Simulation summary

orthorhombic sodium cuprate(III) (Amm2, No. 38), (1 0 2) face / r²SCAN+U (remark: may be polar) / γ_surf: 0.52 J/m^2
hexagonal CdLi₂Si (P6₃/mmc, No. 194), (0001) face / r²SCAN+rVV10 / γ_surf: 0.54 J/m^2
monoclinic AuCuGe₂Te₆Tl₂ (C2/c, No. 15), (1 1 0) face / r2SCAN / γ_surf: 0.15 J/m^2
RuAl3 (I4/mmm), (112) surface / r2SCAN / γ_surf: 1.30 J/m^2
tetragonal barium orthotellurate (I4/m, No. 87), (0 0 1) face / r2SCAN / γ_surf: 0.91 J/m^2
rhombohedral HMo₄N₂ (R3m, No. 160), (101̄1) face / PBEsol / γ_surf: 2.76 J/m^2
NiTaVO6 (C2/m), (010) surface / r2SCAN / γ_surf: 0.90 J/m^2
monoclinic N₄TiZr₃ (C2/m, No. 12), (1 0 1) face / r2SCAN / γ_surf: 1.53 J/m^2
CaV2O6 (C2/m), (111) surface / r2SCAN / γ_surf: 0.50 J/m^2
LiBe2BO4 (I-4), (110) surface / r2SCAN / γ_surf: 1.43 J/m^2
monoclinic As₄CdZn (Pc, No. 7), (0 1 1) face / r2SCAN / γ_surf: 0.51 J/m^2
ReF4 (I4/mmm), (102) surface / r²SCAN+rVV10 / γ_surf: 0.53 J/m^2
tetragonal NbNi₈Ta (P4/m, No. 83), (1 2 1) face, nonmagnetic calculation / r2SCAN / γ_surf: 2.32 J/m^2
Ta3W4B2 (Cmmm), (111) surface / r2SCAN / γ_surf: 3.38 J/m^2
Nb2FeOsSb2 (P-4m2), (100) surface, no spin / r2SCAN (remark: may be polar) / γ_surf: 2.08 J/m^2
triclinic Se₅Te (P1, No. 1), (2 1̄ 0) face / r²SCAN+rVV10 / γ_surf: 0.25 J/m^2
tetragonal MoSi₃Tc₄ (I4/mcm, No. 140), (1 1 1) face / r2SCAN / γ_surf: 2.40 J/m^2
cubic AlCr₄LiO₈ (F4̄3m, No. 216), (1 0 0) face / r²SCAN+U / γ_surf: 1.28 J/m^2
SrSeF (C2/m), (11-2) surface / r²SCAN+U (remark: perhaps lowered by a distortion) / γ_surf: 0.33 J/m^2
tetragonal NbRu₂Ti (P4/mmm, No. 123), (2 1 2) face / PBEsol / γ_surf: 2.71 J/m^2
rhombohedral CGaGeN (R3m, No. 160), (112̄3) face / r2SCAN (remark: may be polar) / γ_surf: 2.55 J/m^2
δ-TaN (Fm-3m), (211) surface / r2SCAN (remark: perhaps lowered by a distortion) / γ_surf: 1.40 J/m^2
monoclinic PtS₃Si (C2/m, No. 12), (1 0 1̄) face / r²SCAN+rVV10 / γ_surf: 0.19 J/m^2
orthorhombic Ba₃KO₂ (Pmmn, No. 59), (1 0 1) face / r2SCAN / γ_surf: 0.21 J/m^2